Q: What does HISS give for Irᵢ in m-HfO₂ (net spin moment: 0 μB for charge +1, 1 μB for charge 0) (remark: one charge is never the lowest (negative U); the host also self-traps holes; such values missed their lab check)?
A: The photoluminescence linewidth at 0 K for recombination of a valence-band hole with the defect in charge state 0 is 0.54 eV.